compound; symmetry; functional; result
C8H20I4N2O2Pb; C2/c; r2SCAN+rVV10; "electrons per atom (filled shells, I 5p) 5.5; band centre from the valence band top (filled shells, I 5p) -1.34 eV"
tetragonal Ba₂CoSi₂O₇; -; r2SCAN+U; "electrons per atom (filled shells, O 2p) 5.3; band centre from the valence band top (filled shells, O 2p) -3.17 eV"
C14H16N2O2; C2/c; r2SCAN+rVV10; "electrons per atom (filled shells, N 2p) 4.1; band centre from the valence band top (filled shells, N 2p) -5.72 eV"
YPdPtAu; Pmmm; r2SCAN meta-GGA; "electrons per atom (filled shells, Au 5d) 9.6; band centre from the Fermi level (filled shells, Au 5d) -5.49 eV"
CrV₂Te₃Se; Cm; r2SCAN meta-GGA; "electrons per atom (filled shells, Te 5p) 4.5; band centre from the Fermi level (filled shells, Te 5p) -3.04 eV; electrons per atom (filled shells, Se 4p) 4.7; band centre from the Fermi level (filled shells, Se 4p) -3.74 eV"
Li2LaPuO2Se2; P4mm; r2SCAN meta-GGA; "electrons per atom (filled shells, La 5d) 1.2; band centre from the valence band top (filled shells, La 5d) -4.39 eV; electrons per atom (filled shells, La 4f) 0.2; band centre from the valence band top (filled shells, La 4f) -3.56 eV; electrons per atom (filled shells, Pu 6d) 1.3; band centre from the valence band top (filled shells, Pu 6d) -4.32 eV"
EuNiH₃; Pm3̄m; r2SCAN meta-GGA; "electrons per atom (filled shells, Eu 5d) 1.7; band centre from the Fermi level (filled shells, Eu 5d) -4.75 eV; electrons per atom (filled shells, Eu 4f) 6.9; band centre from the Fermi level (filled shells, Eu 4f) -0.24 eV; electrons per atom (filled shells, Ni 3d) 8.9; band centre from the Fermi level (filled shells, Ni 3d) -1.99 eV"
Y7Sc; Fm-3m; r2SCAN meta-GGA; "electrons per atom (filled shells, Y 4d) 2.1; band centre from the Fermi level (filled shells, Y 4d) -0.99 eV; electrons per atom (filled shells, Sc 3d) 1.6; band centre from the Fermi level (filled shells, Sc 3d) -0.78 eV"
CuPt₄S₈; R3̄m; r2SCAN meta-GGA; "electrons per atom (filled shells, Cu 3d) 9.7; band centre from the Fermi level (filled shells, Cu 3d) -2.43 eV; electrons per atom (filled shells, Pt 5d) 8.3; band centre from the Fermi level (filled shells, Pt 5d) -4.81 eV; electrons per atom (filled shells, S 3p) 4.4; band centre from the Fermi level (filled shells, S 3p) -4.57 eV"
Sc₃Ni₂Al₄; P6̄; r2SCAN meta-GGA; "electrons per atom (filled shells, Sc 3d) 1.9; band centre from the Fermi level (filled shells, Sc 3d) -1.93 eV; electrons per atom (filled shells, Ni 3d) 8.9; band centre from the Fermi level (filled shells, Ni 3d) -2.21 eV; electrons per atom (filled shells, Al 3p) 2.4; band centre from the Fermi level (filled shells, Al 3p) -2.87 eV"
La₄P₃O₄; Amm2; r2SCAN meta-GGA; "electrons per atom (filled shells, La 5d) 1.3; band centre from the Fermi level (filled shells, La 5d) -3.68 eV; electrons per atom (filled shells, La 4f) 0.2; band centre from the Fermi level (filled shells, La 4f) -2.84 eV; electrons per atom (filled shells, P 3p) 3.6; band centre from the Fermi level (filled shells, P 3p) -2.49 eV"
Gd₃YO₆; Cmc2₁; r2SCAN meta-GGA; "electrons per atom (filled shells, Gd 5d) 1.2; band centre from the valence band top (filled shells, Gd 5d) -2.17 eV; electrons per atom (filled shells, Gd 4f) 7.1; band centre from the valence band top (filled shells, Gd 4f) -2.08 eV; electrons per atom (filled shells, Y 4d) 1.2; band centre from the valence band top (filled shells, Y 4d) -2.24 eV"
TlLu2F7; Cmmm; r2SCAN meta-GGA; "electrons per atom (filled shells, Tl 6s) 1.9; band centre from the valence band top (filled shells, Tl 6s) -1.30 eV; electrons per atom (filled shells, Tl 6p) 0.3; band centre from the valence band top (filled shells, Tl 6p) -2.57 eV; electrons per atom (filled shells, Lu 5d) 1.0; band centre from the valence band top (filled shells, Lu 5d) -3.17 eV"
NbCo₅; Cmmm; r2SCAN meta-GGA; "electrons per atom (filled shells, Nb 4d) 4.4; band centre from the Fermi level (filled shells, Nb 4d) -3.42 eV; electrons per atom (filled shells, Co 3d) 7.8; band centre from the Fermi level (filled shells, Co 3d) -2.64 eV"
NiMnSbO6; P-31c; r2SCAN+U; "electrons per atom (filled shells, Ni 3d) 8.1; band centre from the Fermi level (filled shells, Ni 3d) -2.85 eV; electrons per atom (filled shells, Mn 3d) 4.8; band centre from the Fermi level (filled shells, Mn 3d) -4.16 eV; electrons per atom (filled shells, Sb 5s) 0.7; band centre from the Fermi level (filled shells, Sb 5s) -8.14 eV"
Hf₂Rh₄Pd₂B; I4/mmm; r2SCAN meta-GGA; "electrons per atom (filled shells, Hf 5d) 2.7; band centre from the Fermi level (filled shells, Hf 5d) -3.02 eV; electrons per atom (filled shells, Pd 4d) 9.2; band centre from the Fermi level (filled shells, Pd 4d) -3.70 eV; electrons per atom (filled shells, Rh 4d) 8.3; band centre from the Fermi level (filled shells, Rh 4d) -2.66 eV"
La₂InSn₂; P4/mbm; r2SCAN meta-GGA; "electrons per atom (filled shells, In 5p) 1.9; band centre from the Fermi level (filled shells, In 5p) -2.38 eV; electrons per atom (filled shells, Sn 5s) 1.3; band centre from the Fermi level (filled shells, Sn 5s) -7.42 eV; electrons per atom (filled shells, Sn 5p) 2.7; band centre from the Fermi level (filled shells, Sn 5p) -2.30 eV"
KCd(OCN)3; Pnma; r2SCAN meta-GGA; "electrons per atom (filled shells, O 2p) 4.6; band centre from the valence band top (filled shells, O 2p) -4.02 eV; electrons per atom (filled shells, N 2p) 4.0; band centre from the valence band top (filled shells, N 2p) -2.43 eV"
HfZr₅Zn₄; P4/mmm; r2SCAN meta-GGA; "electrons per atom (filled shells, Hf 5d) 3.0; band centre from the Fermi level (filled shells, Hf 5d) -1.37 eV; electrons per atom (filled shells, Zr 4d) 3.4; band centre from the Fermi level (filled shells, Zr 4d) -1.67 eV; electrons per atom (filled shells, Zn 3d) 9.9; band centre from the Fermi level (filled shells, Zn 3d) -7.33 eV"
C₁₀H₁₈N₂O₂; P1̄; r2SCAN+rVV10; "electrons per atom (filled shells, C 2p) 2.9; band centre from the valence band top (filled shells, C 2p) -4.22 eV; electrons per atom (filled shells, H 1s) 0.7; band centre from the valence band top (filled shells, H 1s) -4.77 eV; electrons per atom (filled shells, O 2p) 4.5; band centre from the valence band top (filled shells, O 2p) -3.90 eV"
CrCo₂Zn₂; I4/mmm; r2SCAN meta-GGA; "electrons per atom (filled shells, Cr 3d) 5.3; band centre from the Fermi level (filled shells, Cr 3d) -2.08 eV; electrons per atom (filled shells, Co 3d) 7.9; band centre from the Fermi level (filled shells, Co 3d) -2.11 eV; electrons per atom (filled shells, Zn 3d) 10; band centre from the Fermi level (filled shells, Zn 3d) -7.59 eV"
Ca2InSbN; P4/mmm; r2SCAN meta-GGA; "electrons per atom (filled shells, In 5s) 1.4; band centre from the Fermi level (filled shells, In 5s) -5.25 eV; electrons per atom (filled shells, In 5p) 1.5; band centre from the Fermi level (filled shells, In 5p) -3.83 eV; electrons per atom (filled shells, Sb 5s) 1.7; band centre from the Fermi level (filled shells, Sb 5s) -9.59 eV"
AuZrTe₂; Amm2; r2SCAN+rVV10; "electrons per atom (filled shells, Te 5p) 4.4; band centre from the Fermi level (filled shells, Te 5p) -3.84 eV"
HfRuZn₄; F4̄3m; r2SCAN meta-GGA; "electrons per atom (filled shells, Hf 5d) 3.5; band centre from the valence band top (filled shells, Hf 5d) -2.84 eV; electrons per atom (filled shells, Ru 4d) 7.7; band centre from the valence band top (filled shells, Ru 4d) -2.20 eV; electrons per atom (filled shells, Zn 3d) 9.9; band centre from the valence band top (filled shells, Zn 3d) -7.99 eV"